Calculated properties

Compound, Space group, System, Theory, Remark, Result
amorphous indium-gallium oxide (1:5 In:Ga), -, "Ga atom (bonded to 4 O; 3.62 Å from the defect) at an O vacancy holding one H (charge +1; as H on metal; the missing O was bonded to 4 Ga; nearest metals Ga at 1.9 Å, Ga at 2.2 Å, Ga at 2.3 Å, Ga at 2.5 Å and Ga at 3.3 Å)", HSE06 on r²SCAN geometries, such values missed their lab check; a learned potential made the glass, quadrupole coupling C_Q of ⁷¹Ga 18.7 MHz
amorphous HfO2/amorphous In3GaZn2O8 heterostructure, -, Ga atom (bonded to 3 O at 1.83 to 1.88 Å and 1 N at 1.87 Å; bonded to the added N; 1.0 Å into the amorphous In3GaZn2O8 from the interface) at N on O's site with added H (charge 0; 0.9 Å into the amorphous In3GaZn2O8 from the interface) in a stack, HSE06 ΔSCF, atoms' shifts narrowly missed their lab check; one small model of the interface, core-level Ga 2p binding-energy shift (relative to the mean line inside the amorphous In3GaZn2O8 without the defect) -0.16 eV
the reaction HCOOH* → HCOO* + H* on Ru(10-15) precovered with 1.8 (EtCp) per nm², -, 1.69 nm² cell, harmonic transition-state theory on r²SCAN+rVV10//rev-vdW-DF2, the same calculation in rev-vdW-DF2 missed its lab check on clean surfaces' barriers; any barrier to entering the layer is left out, "log10 of the reaction probability per collision from the gas (300 °C, if the layer doesn't block it) 0.0"
bare bixbyite In2O3(111), -, "surface O atom (bonded to H and 3 In; 0.1 Å above the adsorbate-free surface's top heavy atom) beside reacted HCl (split into Cl (on In) and H (on O)), coverage 0.56 per nm²", r²SCAN on r²SCAN+rVV10 geometries, other products may be lower, "Bader charge of O (ground state) -1.32 e; Bader charge of O (with the core hole, counting its charge) -0.85 e"
Si, -, "complex formed by a Ge substitutional and a native Si interstitial, net spin 1 μB at charge +1 and 0 μB at charge 0, in a metastable form at charge 0", DD-r²SCAN, one charge is never the lowest (negative U); it has rearranged away from the named sites; such values missed their lab check, vertical emission energy if radiative (electron capture at charge +1) 0.23 eV; vertical photoionization energy (electron release from charge 0) 0.92 eV; vertical emission energy if radiative (hole capture at charge 0) 0.23 eV; vertical photoionization energy (hole release from charge +1) 0.91 eV
surface Si vacancy on Si-terminated WSi2(101) (C11b phase), -, "ideal cut, lowest-energy termination", r²SCAN + transition-state theory with r²SCAN vibrations, this method missed its lab check on pure metals' adatoms; this ideal face wouldn't be stable in equilibrium, log10 of the defect's own diffusion coefficient in cm²/s at 300 °C (across [010]) -14.2
CHCHNH2(ads) → CHCHNH(ads) + H(ads) on Al-terminated Ni2Al3(10-11), -, -, rev-vdW-DF2, -, N-H distance in the transition state (breaking bond) 1.43 Å; magnitude of the transition state's imaginary frequency (rigid slab) 1348 cm-1; net Bader charge on the adsorbate in the transition state -1.51 e; zero-point correction to the forward barrier -0.18 eV
"single Ge interstitial in amorphous SiOₓ, x = 1.5", -, "charge +1, Fermi level at mid-gap, mean over cells' lowest sites", DD-PBE0 on r²SCAN geometries, not checked against measurements; the glass is a bond-switching model; charge or spin leaves the guest in some cells, solution energy (against a free Ge atom) -0.38 eV
As vacancy in the interfacial region between HfO2 and the In-terminated InAs(001) substrate, -, "5.0 Å into the InAs from interface 1, the upper cation-terminated (001) face of InAs against HfO2, at a site bonded to 4 In", HSE06, one site in one model; one charge is only metastable; the defect moves or rebonds away from this site; not converged with the cell's size; this method missed its lab check; includes rebonding, mass-weighted displacement ΔQ between the charge states (-1/-3) 23.5 amu^½ Å
single Co adatom on Cu(100) with Ge in a quarter of its top layer, -, -, PBEsol, "the same calculation in r2SCAN+rVV10 missed its lab check on metal adatoms; the adatom is metastable, as it's lower once it enters or rearranges the surface; the added element's arrangement is assumed", adsorption energy from the free atom (negative if bound) -3.672 eV
4H-SiC, P63mc, "S on Si's site, 4H polytype, charge -1, Cs symmetry, atom: the defect's S, with 3 C as neighbours", PBEsol at r²SCAN's lattice, -, "single-atom (Einstein) wavenumber (stiffest axis, with all other atoms held, 96-site cell, one k-point) 377 cm-1"
"amorphous multicomponent oxide with In, Ga and Zn cations in a mole ratio of 3:1:1", -, "O atom (neighbours Ga at 1.90 Å (which has 5 O), In at 2.01 Å (4 O), In at 2.03 Å (5 O); 2.67 Å from the defect) at an O vacancy (charge 0; the missing O was bonded to 4 In; nearest metals In at 1.9 Å, In at 2.3 Å, In at 2.6 Å, In at 2.6 Å and In at 2.8 Å)", r²SCAN with half a core hole, such values missed their lab check; a learned potential made the glass; it may ionize in a larger cell, shift of the onset of the O K-edge absorption (relative to the same atom without the defect) -0.57 eV; shift of the centroid of the O K-edge absorption (relative to the same atom without the defect) -0.16 eV
the reaction SiH2I2* → SiH2I* + I* on Si-terminated NbSi2(10-12) precovered with 16.3 F per nm², -, 1.53 nm² cell, rev-vdW-DF2, "this method missed its lab check on clean surfaces' barriers; the surface itself rearranges; it may split as it lands; the layer has a lower arrangement that the search missed; the layer rearranges into a higher form than its reference, and a lower one may exist; may include a further rebuilding of the surface; only an estimate, as no saddle converged", activation barrier from the adsorbed reactant 2.35 eV
HI* decomposition into H* + I* on aluminum/rhodium-terminated RhAl(110) with 4.9 I per nm² already adsorbed, -, 1.01 nm² cell, rev-vdW-DF2, "this method missed its lab check on clean surfaces' barriers; a lower path, on which other bonds change too, may exist; it binds differently on the clean surface; the clean surface's value is doubtful", "energy of the transition state less that on the clean surface, both relative to the gas 0.70 eV"
monoclinic HfO2, -, "complex formed by a Lu substitutional on Hf and an Y substitutional on Hf, charge -1, spin 1/2, about C1 symmetry, nucleus: Y with 7 O at 2.17 to 2.34 Å, part of the defect, 2.34 Å from the atom with the most spin", r²SCAN on HSE06 geometries, this charge is never the stable one; the isotropic part lacks core polarization, isotropic ⁸⁹Y hyperfine coupling a 3.91 MHz; axial ⁸⁹Y hyperfine coupling b (A∥ = a + 2b) 0.16 MHz
"AlN in the flat-layer P6_3/mmc-type hexagonal structure (planarity imposed), with Li on 2.08% and Hf on 4.17% of cation sites", -, "stress-free, one quasi-random Al45Hf2LiN48 cell", HSE06 on r²SCAN+rVV10 geometries, this method missed its lab check, theoretical band gap (counting any defect levels) 4.4 eV
"Al-doped CdTe (F-43m, 2.3×10²⁰ cm⁻³, 1.56% of Cd sites substituted)", -, "periodic array of neutral dopants, at the undoped r2SCAN+rVV10 lattice, no spin-orbit coupling", r²SCAN, not checked against measurements, number of free electrons per dopant 1
InGaZnO4, -, "PKA on the O sublattice, layered, Ga/Zn-ordered structure, axes b < a < c, bonded to 3 In and 1 Zn, 182-atom cell at 0 K, kicked along [-0.12 -1 0.98], 48° from pointing at a bonded neighbour, on a line that passes 0.6 Å from the Ga atom 4.5 Å ahead, one trajectory after a recoil of 15.7 eV", r²SCAN molecular dynamics, "may be off, as a trajectory didn't conserve energy well", potential energy over the perfect crystal's (at 2.45 fs) 0.80 eV; potential energy over the perfect crystal's (at 4.09 fs) 2.09 eV; potential energy over the perfect crystal's (at 5.76 fs) 3.79 eV; potential energy over the perfect crystal's (at 8.39 fs) 6.34 eV; potential energy over the perfect crystal's (at 12.41 fs) 7.62 eV; potential energy over the perfect crystal's (at 18.44 fs) 7.24 eV
monoclinic ZrO2, -, "complex formed by a Nb substitutional on Zr and a Sr substitutional on Zr, charge -2, spin 1/2, about C1 symmetry", DD-PBE0 on HSE06 geometries, -, net spin on all the Nb atoms 0.74 electrons; net spin on all the O atoms 0.20 electrons; net spin on all the Sr atoms 0.00 electrons; net spin on all the Zr atoms 0.06 electrons
amorphous Al2O3/amorphous InGaZn4O7 heterostructure, -, "O atom (bonded to 1 H at 0.97 Å, 2 Zn at 1.99 to 2.05 Å and 1 In at 2.22 Å; bonded to the added H; 6.7 Å into the amorphous InGaZn4O7 from the other interface) at interstitial H (charge +1; 6.9 Å into the amorphous InGaZn4O7 from the interface) in a stack", PBEsol ΔSCF on HSE06 geometries, atoms' shifts narrowly missed their lab check; one small model of the interface; atoms move off their sites, core-level O 1s binding-energy shift (relative to the mean line inside the amorphous InGaZn4O7 without the defect) 1.48 eV; initial-state part of the O 1s shift (relative to the mean line inside the amorphous InGaZn4O7 without the defect) 0.68 eV; final-state (screening) part of the O 1s shift (relative to the mean line inside the amorphous InGaZn4O7 without the defect) 0.80 eV
the reaction CH3CH(CH3)OH* → CH3CH(CH3)O* + H* on Rh(111) precovered with 9.9 F per nm², -, 1.01 nm² cell, optB88-vdW//rev-vdW-DF2, the same calculation in rev-vdW-DF2 missed its lab check on clean surfaces' barriers, "activation barrier from the adsorbed reactant 1.79 eV; energy of the transition state less that on the clean surface, both relative to the gas 0.14 eV"
Ta(110) (clean), -, "band of the bend of CH bonded to two C and Ru (mixed with the C-C stretch of CH bonded to two C and Ru; the 4th highest in wavenumber of 6 such; 2 modes per cell) at the reacting site after the step RuCp2 → Ru(C5H5)* + C5H5*, 1.2 nm² cell", PBEsol, not checked against measurements; the product may have lower forms, "infrared intensity (per cell, field normal to the surface) 0.0 km/mol"
RuAl, #221, "randomly distributed W_Al substitutional defects, 6.1 per 100 lattice sites, or 12% of the Al sites", PBEsol, -, "root-mean-square displacement of the atoms from their lattice sites 0.03 Å; largest principal strain against the perfect crystal at equal volume (in any cell, uncertain by up to 2 points) 0.2 %"
"amorphous multicomponent oxide with In, Ga and Zn cations in a mole ratio of 2:3:1", -, "O atom (bonded to 2 In, 1 Ga and 1 Zn; 2.47 Å from the defect) at an O vacancy holding two H (charge +2; as one H on metal and a hydroxyl; the missing O was bonded to 1 In and 2 Ga; nearest metals Ga at 1.9 Å, In at 2.1 Å, Ga at 2.5 Å, In at 3.1 Å and Ga at 3.5 Å)", r²SCAN, "such values missed their lab check; a learned potential made the glass; the sign means little, as η is near 1", quadrupole coupling C_Q of ¹⁷O 2.23 MHz; field-gradient asymmetry η 0.96
shorted metal-ferroelectric-metal structure of Pca2_1 Hf0.5Zr0.5O2(001) with Ti-terminated TiN(111) as top and bottom electrodes, -, "8 cation planes thick, ordered alloy, rock-salt TiN strained to fit the film, abrupt single-domain model, polarization counted from cubic fluorite, with W in place of all the outermost cations and 1 O added for each outermost cation at its top interface, polarized toward the top interface, at the interface that the polarization points away from", r²SCAN+rVV10, not checked against measurements, areal density of contacts from the film's O to the electrode's Ti 22.7 per nm²; shortest length of contacts from the film's O to the electrode's Ti 2.07 Å; mean length of contacts from the film's O to the electrode's Ti 2.15 Å; areal density of contacts from the film's Zr to the electrode's Ti 13.9 per nm²; shortest length of contacts from the film's Zr to the electrode's Ti 2.96 Å; mean length of contacts from the film's Zr to the electrode's Ti 3.49 Å
clean (100)-oriented TiN surface, -, "surface N atom (bonded to 5 Ti, and to W of the adsorbate; level with the adsorbate-free surface's top heavy atom) beside the adsorbed product of the step W(NtBu)2(NMe2)2 → W(NtBu)2(NMe2)* + NMe2*, coverage 0.86 per nm²", RPBE ΔSCF on r²SCAN+rVV10 geometries, "its lab check passed, but had no case like this; the product may have lower forms", "core-level N 1s binding energy (from the Fermi level, calibrated to one measured line) 397.72 eV; core-level N 1s binding-energy shift (relative to the substrate's own line) 0.50 eV"
(110)-oriented molybdenum with 7.2 × 10¹⁴ bromine atoms/cm² added to its bare surface, -, "recoil ejection of MoBr2 from the surface, kick along the outward normal to the group MoBr2 as a whole with ligands that it shared with its neighbours, which has 10 Mo-Mo and 4 Br-Mo bonds to the surface and whose Mo lies 2.08 Å below the highest atom, 0.84 nm² cell at 0 K, one trajectory after a recoil of 9.642 eV", r²SCAN molecular dynamics, -, force pulling the MoBr2 back (at 21.74 fs) 3.41 eV/Å; force pulling the MoBr2 back (at 43.38 fs) 4.25 eV/Å; force pulling the MoBr2 back (at 67.98 fs) 3.09 eV/Å; force pulling the MoBr2 back (at 95.99 fs) 2.67 eV/Å; force pulling the MoBr2 back (at 130.53 fs) 2.18 eV/Å; force pulling the MoBr2 back (at 178.53 fs) 1.56 eV/Å
SnO2, #136, "rutile-type structure, in tension along [110], other stresses relaxed", r²SCAN, past the first instability in r2SCAN, strain energy (at 10% tensile strain) 104.9 meV/atom; strain energy (at 12.5% tensile strain) 151.5 meV/atom; strain energy (at 15% tensile strain) 200.7 meV/atom; strain energy (at 17.5% tensile strain) 250.2 meV/atom; strain energy (at 20% tensile strain) 298.2 meV/atom
reaction Ni(iPr-dad)2* + O* → Ni(CH3CH(CH3)NCHCHNC(CH3)CH3)(iPr-dad)* + OH* on Ni(111), -, "iPr-dad: 1,4-diisopropyl-1,4-diazabutadiene", rev-vdW-DF2, "this method puts whole depositions too far uphill; close to its periodic image, so may depend on the cell's size", reaction energy (each species adsorbed separately) -0.63 eV
ScAl7N8, Cm, "K on Al's site, an ordered alloy, on the 2a site with 4 N neighbours at a mean 1.91 Å", r²SCAN with HSE06 band edges, a lower state may be missing; a further charge may be stable, highest stable charge 0.00 e; lowest stable charge -2 e
"HfCl4 + (CH3)3CNH2 → Hf((CH3)3CNH)Cl3 + HCl (protonolysis, gas phase)", -, -, transition-state theory with Eckart tunneling on PBE0-D3(BJ)//ωB97X-D3(BJ), the same calculation in ωB97M-V missed its lab check on rates, "log10 of the rate constant in cm³ molecule⁻¹ s⁻¹ (100 °C, high-pressure limit) -21.8; log10 of the rate constant in cm³ molecule⁻¹ s⁻¹ (200 °C, high-pressure limit) -20.3; log10 of the rate constant in cm³ molecule⁻¹ s⁻¹ (300 °C, high-pressure limit) -19.3; log10 of the rate constant in cm³ molecule⁻¹ s⁻¹ (400 °C, high-pressure limit) -18.6"
β-Si3N4(0001) with 6.0 NH2 and 6.0 NH per nm², -, "gain peak (mostly the scissor of NH2 bonded to Hf and Si) in the infrared difference spectrum (after less before, reacting groups only, field normal to the surface, 20 cm-1 line width) of the step N-HfCl3* + N2H4 → N-HfCl2(NHNH2)* + HCl (earlier: HfCl4 binds at N-H and loses Cl as HCl), 1.5 nm² cell", r²SCAN+rVV10, such values missed their lab check in r2SCAN+rVV10; the product may have lower forms, harmonic wavenumber 1572 cm-1